Calculated properties

1. BeSiAs2 [Pmc21], gap: HSE06, wavelength: 589, thickness: 500: an independent-particle absorption spectrum (r2SCAN, shifted to HSE06's gap) calculated absorption onset relative to the band gap 0.63 eV, refractive index n (λ = 589 nm) 3.34, Δn(589 nm) 0.128